Computed values

DFT (r2SCAN) run on ordered CaMg0.5Zn0.5Bi2 (space group #5), Au atom occupying a Zn lattice site, 1 out of 4 finished: substitution energy = -0.43 eV
DFT (r2SCAN) run on TiPdGe (space group #187) finished: density of states within about 0.2 eV of the Fermi level = 0.449 states/eV per atom, mean Fermi velocity = 4.075 10⁵ m/s
TASK run on CaNbO4 (space group #2), (110) surface, 7.5-Å-thick slab finished: ionization potential = 5.93 eV
DFT (r2SCAN) run on In9Ga2Sn (space group #47), neutral In-site vacancy (site 6 of 6), 24-site supercell, all Δμ = 0 relative to the elemental phases finished: defect formation energy = 0.02 eV
PBE0 run on VNbO4 (space group #51), Ta atom occupying a Nb lattice site, 1 out of 4 finished: computed gap between filled and empty levels = 2.391 eV, net spin moment of the cell = 8 μB, largest spin moment on one atom = 1.528 μB
DFT (r2SCAN) run on GeSi2 (space group #10), B atom occupying a Si lattice site (next to 4 Si), doped with 3.12% boron finished: lattice constant a = 6.702 Å, lattice constant b = 3.872 Å, lattice constant c = 9.494 Å, mean distance from the doped site to its 4 nearest neighbours = 2.086 Å, change in volume per atom = -1.899 %
DFT (r2SCAN) run on Sr2BiF2 (space group #139), (101) surface, 15.5-Å-thick slab (remark: doubtful) finished: work function = 1.97 eV
PET-OMat-S (machine-learned potential) run on Co2ZrTi2Ge4 (space group #12) finished: energy of formation = -0.55 eV per atom